Cl/Si(100)-(2×1) (1 Cl per dimer atom, then Cl → F at 0.8 nm⁻²), recoil ejection of SiF from the surface, single trajectory, recoil energy 8.288 eV, whole SiF group kicked along the outward surface normal, 3 Si–Si bonds to the surface, group's Si atom 1.95 Å below the topmost atom, 1.18 nm² cell, 0 K / r2SCAN molecular dynamics / magnetic moment within the SiF's atomic spheres (at 105.31 fs): 0.22 μB / magnetic moment within the SiF's atomic spheres (at 128.18 fs): 0.22 μB